Computed values

Mg2RuPt9 (P4/mmm), Au substituting for Pt (site 3 of 4), 1 in 18
functional: optB86b-vdW
density of states N(E) averaged over approximately EF ± 0.4 eV: 0.963 states/eV per atom

AsIn2Pd3 (Cmc21)
functional: HISS
density of states N(E) averaged over approximately EF ± 0.4 eV: 0.345 states/eV per atom

AgCu (Pmma)
functional: DFT (r2SCAN)
density of states N(E) averaged over approximately EF ± 0.4 eV: 0.306 states/eV per atom
ΔE_mix vs. P63/mmc Ag and P63/mmc Cu: 113.0 meV/atom

CoNi10Pd (Imm2), neutral antisite cobalt on the nickel sublattice (site 4 of 7), 36 atoms/cell
functional: DFT (r2SCAN)
density of states N(E) averaged over approximately EF ± 0.4 eV: 1.272 states/eV per atom
spin polarization near the Fermi level: -76.60 %
total magnetization of the cell: 29.69 Bohr magnetons
largest atomic spin magnetic moment: 2.074 Bohr magnetons

hafnium digermanide (P3212)
functional: DFT (PBEsol)
density of states N(E) averaged over approximately EF ± 0.4 eV: 0.363 states/eV per atom

Sr2Rh2Ga3 (C2/m), Cu substituting for Rh, 1 in 8
functional: DFT (PBEsol)
density of states N(E) averaged over approximately EF ± 0.4 eV: 0.459 states/eV per atom

C2GaHf4Se (P-6m2), neutral hafnium vacancy defect (site 1 of 2), 32 atoms/cell
functional: DFT (r2SCAN)
density of states N(E) averaged over approximately EF ± 0.4 eV: 0.276 states/eV per atom

Fe5Pt4 (I4/mmm)
functional: DFT (r2SCAN)
density of states N(E) averaged over approximately EF ± 0.4 eV: 0.731 states/eV per atom
spin polarization near the Fermi level: -62.14 %
largest atomic spin magnetic moment: 3.103 Bohr magnetons

Ge3La2SnZn4 (C222), germanium-site silicon (4-fold site), substituted fraction x = 1/9
functional: optPBE-vdW
density of states N(E) averaged over approximately EF ± 0.4 eV: 0.422 states/eV per atom

Ni6SiV (P4/mmm), neutral antisite nickel on the silicon sublattice, 32 atoms/cell
functional: DFT (PBEsol)
density of states N(E) averaged over approximately EF ± 0.4 eV: 0.894 states/eV per atom
spin polarization near the Fermi level: -3.57 %
total magnetization of the cell: 0.431 Bohr magnetons
largest atomic spin magnetic moment: 0.244 Bohr magnetons

niobium (Fd-3m)
functional: OFR2
density of states N(E) averaged over approximately EF ± 0.4 eV: 1.041 states/eV per atom

SrHfB2C2 (P-3m1), neutral Hf vacancy, 24-atom cell
functional: DFT (PBEsol)
density of states N(E) averaged over approximately EF ± 0.4 eV: 0.191 states/eV per atom

CoMg2Sn (P63/mmc), tin-site indium, substituted fraction x = 1/8
functional: DFT (r2SCAN)
density of states N(E) averaged over approximately EF ± 0.4 eV: 0.663 states/eV per atom

AgTi2 (I4/mmm)
functional: vdW-DF3-opt2
density of states N(E) averaged over approximately EF ± 0.4 eV: 0.850 states/eV per atom

Bi2CuIn2 (C2/c), neutral antisite indium on the bismuth sublattice, 30 atoms/cell
functional: DFT (r2SCAN)
density of states N(E) averaged over approximately EF ± 0.4 eV: 0.399 states/eV per atom

Ga2NAs (R3m), neutral As vacancy, 28-atom cell
functional: TPSS
density of states N(E) averaged over approximately EF ± 0.4 eV: 0.100 states/eV per atom